Simulation summary

r2SCAN+rVV10 with HSE06 band edges predicts that a film of rhombohedral molybdenum disulfide (0001) on rhombohedral calcium cyanamide (11-20) has a valence-band offset (MoS$_{2}$ minus CaCN$_{2}$) of -0.19 eV and a conduction-band offset (MoS$_{2}$ minus CaCN$_{2}$) of -3.63 eV.

r2SCAN+rVV10 with HSE06 band edges gives a film of pyrochlore lanthanum stannate (100) on cubic manganese selenide (100) a valence-band offset (La$_{2}$Sn$_{2}$O$_{7}$ minus MnSe) of -3.73 eV and a conduction-band offset (La$_{2}$Sn$_{2}$O$_{7}$ minus MnSe) of -1.49 eV.

r2SCAN+rVV10 with HSE06 band edges gives I4/mmm Ba2PbO4(001) on R-3m GeSb2Te4(0001) a valence-band offset (Ba$_{2}$PbO$_{4}$ minus GeSb$_{2}$Te$_{4}$) of -1.66 eV.

r2SCAN+rVV10 with HSE06 band edges predicts that a film of orthorhombic indium vanadate (010) on fluorite calcium fluoride (111) has a valence-band offset (InVO$_{4}$ minus CaF$_{2}$) of 1.01 eV and a conduction-band offset (InVO$_{4}$ minus CaF$_{2}$) of -3.84 eV.

r2SCAN+rVV10 with HSE06 band edges predicts that R3m ZrCl2(0001) on P21/c Pb2O3(10-2) has a valence-band offset (ZrCl$_{2}$ minus Pb$_{2}$O$_{3}$) of 1.57 eV and a conduction-band offset (ZrCl$_{2}$ minus Pb$_{2}$O$_{3}$) of 0.95 eV.

r2SCAN+rVV10 with HSE06 band edges gives a film of cubic scandium fluoride (100) on orthorhombic InGaN$_{2}$ (100) [wurtzite (11-20)] a valence-band offset (ScF$_{3}$ minus InGaN$_{2}$) of -4.12 eV and a conduction-band offset (ScF$_{3}$ minus InGaN$_{2}$) of 3.08 eV.

r2SCAN+rVV10 with HSE06 band edges gives a film of orthorhombic antimony selenide (100) on tetragonal BST50 (110) [perovskite (100)] a valence-band offset (Sb$_{2}$Se$_{3}$ minus BaSrTi$_{2}$O$_{6}$) of 1.53 eV and a conduction-band offset (Sb$_{2}$Se$_{3}$ minus BaSrTi$_{2}$O$_{6}$) of -0.43 eV.

HSE06 predicts that a film of cubic indium antimonide (100) on cubic cadmium telluride (100), fit 2 has a valence-band offset (InSb minus CdTe) of 0.48 eV. Measurements on the interface of InSb with CdTe find a valence band offset of 0.87 eV (in size).

r2SCAN+rVV10 with HSE06 band edges predicts that a film of rhombohedral Bi$_{2}$Te$_{2}$S (0001) on monoclinic HZO (001) [ferroelectric hafnia (100)] has a valence-band offset (Bi$_{2}$Te$_{2}$S minus HfZrO$_{4}$) of 2.79 eV.

r2SCAN+rVV10 with HSE06 band edges gives I-4 ZnIn2Se4(001) on P4/nmm SrTiN2(001) a valence-band offset (ZnIn$_{2}$Se$_{4}$ minus SrTiN$_{2}$) of -0.75 eV and a conduction-band offset (ZnIn$_{2}$Se$_{4}$ minus SrTiN$_{2}$) of -0.85 eV.

r2SCAN+rVV10 predicts that I-42d ZnSnP2(100) on F-43m AlAs(100), fit 2 (remark: not checked against measurements) has a valence-band offset (ZnSnP$_{2}$ minus AlAs) of 0.26 eV and a conduction-band offset (ZnSnP$_{2}$ minus AlAs) of -0.13 eV.

r2SCAN+rVV10 with HSE06 band edges predicts that a film of spinel zinc thioaluminate (100) on tetragonal RuIn$_{3}$ (001) has a valence-band offset (ZnAl$_{2}$S$_{4}$ minus RuIn$_{3}$) of -1.70 eV and a conduction-band offset (ZnAl$_{2}$S$_{4}$ minus RuIn$_{3}$) of 1.15 eV.

r2SCAN+rVV10 with HSE06 band edges gives a film of mullite-type Bi$_{2}$Al$_{4}$O$_{9}$ (100) on tetragonal cadmium tin phosphide (110) a valence-band offset (Bi$_{2}$Al$_{4}$O$_{9}$ minus CdSnP$_{2}$) of -1.53 eV and a conduction-band offset (Bi$_{2}$Al$_{4}$O$_{9}$ minus CdSnP$_{2}$) of 1.13 eV.

r2SCAN+rVV10 predicts that I-42d ZnSnSb2(100) on P-4m2 InGaSb2(001) [zincblende (100)], fit 3 (remark: not checked against measurements) has a valence-band offset (ZnSnSb$_{2}$ minus InGaSb$_{2}$) of 0.05 eV and a conduction-band offset (ZnSnSb$_{2}$ minus InGaSb$_{2}$) of 0.25 eV.

r2SCAN+rVV10 with HSE06 band edges predicts that a film of hexagonal cadmium selenide (10-10) on orthorhombic Te$_{2}$SO$_{7}$ (010) has a valence-band offset (CdSe minus Te$_{2}$SO$_{7}$) of 3.12 eV and a conduction-band offset (CdSe minus Te$_{2}$SO$_{7}$) of -0.25 eV.

r2SCAN+rVV10 with HSE06 band edges gives a film of trigonal zirconium diselenide (0001) on rhombohedral MgAl$_{2}$Se$_{4}$ (0001) a valence-band offset (ZrSe$_{2}$ minus MgAl$_{2}$Se$_{4}$) of -0.46 eV and a conduction-band offset (ZrSe$_{2}$ minus MgAl$_{2}$Se$_{4}$) of -1.57 eV.

HSE06 gives a film of chalcopyrite silver aluminum telluride (110) on zinc-blende zinc telluride (110) (remark: not checked against measurements) a valence-band offset (AgAlTe$_{2}$ minus ZnTe) of 0.02 eV and a conduction-band offset (AgAlTe$_{2}$ minus ZnTe) of -0.05 eV.

HSE06 predicts that a film of tetragonal AlInAs$_{2}$ (112) [zincblende (110)] on cubic aluminum arsenide (110) (remark: not checked against measurements) has a valence-band offset (AlInAs$_{2}$ minus AlAs) of 0.40 eV and a conduction-band offset (AlInAs$_{2}$ minus AlAs) of -0.16 eV.

HSE06 predicts that a film of tetragonal cadmium germanium arsenide (110) on tetragonal magnesium silicon arsenide (110) (remark: this method missed its lab check) has a valence-band offset (CdGeAs$_{2}$ minus MgSiAs$_{2}$) of 0.55 eV and a conduction-band offset (CdGeAs$_{2}$ minus MgSiAs$_{2}$) of -0.74 eV.

r2SCAN+rVV10 with HSE06 band edges gives a film of tetragonal tellurium dioxide (101) on palmierite-type barium orthovanadate (0001) a valence-band offset (TeO$_{2}$ minus Ba$_{3}$V$_{2}$O$_{8}$) of 0.29 eV and a conduction-band offset (TeO$_{2}$ minus Ba$_{3}$V$_{2}$O$_{8}$) of -0.93 eV.

r2SCAN+rVV10 with HSE06 band edges predicts that a film of tetragonal hafnium oxide (100) on hexagonal sodium peroxide (10-10) has a valence-band offset (HfO$_{2}$ minus NaO) of -1.08 eV and a conduction-band offset (HfO$_{2}$ minus NaO) of 1.25 eV.

HSE06 predicts that a film of tetragonal AlGaAs$_{2}$ (100) [zincblende (110)] on cubic indium phosphide (110) (remark: not checked against measurements) has a valence-band offset (AlGaAs$_{2}$ minus InP) of 0.12 eV and a conduction-band offset (AlGaAs$_{2}$ minus InP) of 0.49 eV.

r2SCAN+rVV10 with HSE06 band edges predicts that Pnma LaFeO3(100) on F-43m CdTe(110) has a valence-band offset (LaFeO$_{3}$ minus CdTe) of -1.60 eV and a conduction-band offset (LaFeO$_{3}$ minus CdTe) of 0.77 eV.

r2SCAN+rVV10 with HSE06 band edges gives a film of hexagonal indium nitride (11-20) on orthorhombic magnesium orthosilicate (101) a valence-band offset (InN minus Mg$_{2}$SiO$_{4}$) of 2.02 eV and a conduction-band offset (InN minus Mg$_{2}$SiO$_{4}$) of -4.07 eV.